Computed values

| compound | symmetry | method | elastic constant C44 [GPa] | Poisson's ratio (Hill average) | longitudinal speed of sound in a polycrystal [km/s] | transverse speed of sound in a polycrystal [km/s] | elastic Debye temperature [K] |
|---|---|---|---|---|---|---|---|
| C1 Ge1 Pb2 | P4̄m2 | PET-OMAD-S (machine-learned potential) | 22.12 | 0.348 | 3.140 | 1.515 | 174.8 |